Ca8N2P2TeSe [Amm2]; DFT (PBEsol); hole effective mass mh* harmonically averaged over directions: 0.312 m0; largest normal-mode wavenumber at the simulation cell's Brillouin-zone center: 511.8 1/cm
InGaPoSe2 [Cc, #9]; PET-MAD-S 1.6+D3(BJ) (machine-learned potential); lowest zone-centre optic mode frequency (negative when imaginary): 28.31 1/cm